First-principles data

With HSE06 on r2SCAN+rVV10 geometries, we obtain for a 5-layer stack of GaS in AbbA CaaC AbbA CaaC AbbA stacking (stacking sequence read from the bottom up, capital letters denote anions) (remark: not checked against measurements) a conduction band edge at M with respect to the vacuum level above the slab of -3.707 eV, a contribution of layer 1 from the bottom to the conduction band minimum of 3 %, a contribution of layer 2 from the bottom to the conduction band minimum of 22 %, a contribution of layer 3 from the bottom to the conduction band minimum of 49 %, a contribution of layer 4 from the bottom to the conduction band minimum of 22 % and a contribution of layer 5 from the bottom to the conduction band minimum of 3 %.

Calculations on the reaction SiMe2(C2H4CF3)(NMe2) → SiMe2(C2H4CF3)* + NMe2* (SiMe2(C2H4CF3)(NMe2) = (dimethylamino)dimethyl(3,3,3-trifluoropropyl)silane) on a-Al₂O₃ with a surface OH coverage of 7.2 per nm² (slab cell with a surface area of 1.11 nm²) with HSE06-D3(BJ)//r2SCAN+rVV10 (remark: not checked against measurements; one patch of a glass that a learned potential made; other bonds change too; the slab has a lower form) yield a ΔE_r for forming the adsorbed products from the non-interacting reactants of 0.02 eV.